First-principles data

When VBC [P-6m2] (biaxial ε_∥ = +1.2%, (11-20) plane) is calculated with LDA, the strain normal to the (11-20) plane is -0.976 %.
We ran GGA-PBE on ordered AlAs0.5Sb0.5 [R3m] (biaxial ε_∥ = +2%, (11-20) plane) and found that its strain normal to the (11-20) plane is -1.070 %.
We ran GGA-PBE on TiCoSi [P-62m] (biaxial ε_∥ = -2.4%, (11-20) plane) and found that its strain normal to the (11-20) plane is 2.061 %.
We ran GGA-PBEsol on ordered Mg0.25Zn0.75O [P3m1] (biaxial ε_∥ = -1%, (11-20) plane) and found that its strain normal to the (11-20) plane is 1.128 %.
When corundum-type Mg4Ta2O9 (biaxial ε_∥ = +2.4%, (11-20) plane) is calculated with r²SCAN, the strain normal to the (11-20) plane is -1.663 %.
We ran GGA-PBE on CoZnTe2 [P3m1] (-0.75% biaxial strain in the (11-20) plane) and found that its strain normal to the (11-20) plane is 0.667 %.
We ran GGA-PBE on Ca2PbF6 [P-3m1] (biaxial ε_∥ = +1%, (11-20) plane) and found that its strain normal to the (11-20) plane is -1.034 %.
When MnFe2Al [R-3m] (biaxial ε_∥ = -2%, (11-20) plane) is calculated with LDA, the strain normal to the (11-20) plane is 1.226 %.
When WC-type niobium nitride (biaxial ε_∥ = +1.5%, (11-20) plane) is calculated with GGA-PBE, the strain normal to the (11-20) plane is -0.801 %.
When Ni2Al [P-3m1] (biaxial ε_∥ = +1%, (11-20) plane) is calculated with LDA, the strain normal to the (11-20) plane is -0.717 %.
We ran r²SCAN on wurtzite AlP [P63mc] (-1.2% biaxial strain in the (11-20) plane) and found that its strain normal to the (11-20) plane is 0.815 %.
When Ta2TiC3 [P-3m1] (biaxial ε_∥ = -1.5%, (11-20) plane) is calculated with GGA-PBE, the strain normal to the (11-20) plane is 0.890 %.
We ran GGA-PBEsol on ordered Cd0.875Zn0.125S [P3m1] (biaxial ε_∥ = +0.8%, (11-20) plane) and found that its strain normal to the (11-20) plane is -0.887 %.
We ran r²SCAN on Nb2InC MAX phase [P63/mmc] (+1.5% biaxial strain in the (11-20) plane) and found that its strain normal to the (11-20) plane is -0.916 %.
When GaAl2P3 [P3m1] (biaxial ε_∥ = -0.5%, (11-20) plane) is calculated with GGA-PBEsol, the strain normal to the (11-20) plane is 0.317 %.
We ran GGA-PBEsol on CuPt-ordered Ga2PAs [R3m] (-0.75% biaxial strain in the (11-20) plane) and found that its strain normal to the (11-20) plane is 0.425 %.
When 2H-CuInO2 [P63/mmc] (+0.8% biaxial strain in the (11-20) plane) is calculated with GGA-PBEsol, the strain normal to the (11-20) plane is -0.824 %.
When PdCoOS [R3m] (-1% biaxial strain in the (11-20) plane) is calculated with GGA-PBEsol, the strain normal to the (11-20) plane is 1.096 %.
When Zr10Al6O [P-31m] (biaxial ε_∥ = -3.6%, (11-20) plane) is calculated with GGA-PBE, the strain normal to the (11-20) plane is 2.804 %.
When ordered Ga0.5Al0.5P [R3m] (biaxial ε_∥ = -2.25%, (11-20) plane) is calculated with GGA-PBEsol, the strain normal to the (11-20) plane is 1.502 %.
When wurtzite MgO [P63mc] (+2% biaxial strain in the (11-20) plane) is calculated with GGA-PBEsol, the strain normal to the (11-20) plane is -1.908 %.
When TiSiC2 [P63mc] (biaxial ε_∥ = -0.8%, (11-20) plane) is calculated with GGA-PBE, the strain normal to the (11-20) plane is 0.516 %.
We ran r2SCAN+D3(BJ) on ZrBr3 [P63/mcm] (+2.4% biaxial strain in the (11-20) plane) and found that its strain normal to the (11-20) plane is -0.971 %.
We ran LDA on Ti6InPb [P-6m2] (biaxial ε_∥ = -2%, (11-20) plane) and found that its strain normal to the (11-20) plane is 2.462 %.
When TiCo6Ge6 [P6/mmm] (biaxial ε_∥ = -3.6%, (11-20) plane) is calculated with GGA-PBEsol, the strain normal to the (11-20) plane is 2.817 %.
We ran LDA on ScAl5N6 [R3] (biaxial ε_∥ = +1%, (11-20) plane) and found that its strain normal to the (11-20) plane is -0.816 %.
When ordered Mg0.25Cd0.25Zn0.5O [P3m1] (biaxial ε_∥ = -1%, (11-20) plane) is calculated with GGA-PBEsol, the strain normal to the (11-20) plane is 1.226 %.
We ran GGA-PBEsol on SnGe6Si [R3m] (+2% biaxial strain in the (11-20) plane) and found that its strain normal to the (11-20) plane is -1.014 %.
We ran GGA-PBEsol on NaTiNBr [R3m] (biaxial ε_∥ = -1%, (11-20) plane) and found that its strain normal to the (11-20) plane is 0.431 %.
When ordered Hg0.5Cd0.5S0.75Se0.25 [P3m1] (biaxial ε_∥ = -1%, (11-20) plane) is calculated with r²SCAN, the strain normal to the (11-20) plane is 1.182 %.
We ran GGA-PBEsol on 2H-SiC [P63mc] (+2% biaxial strain in the (11-20) plane) and found that its strain normal to the (11-20) plane is -0.595 %.
We ran GGA-PBE on Ti2Nb3N5 [R-3m] (biaxial ε_∥ = +1%, (11-20) plane) and found that its strain normal to the (11-20) plane is -0.777 %.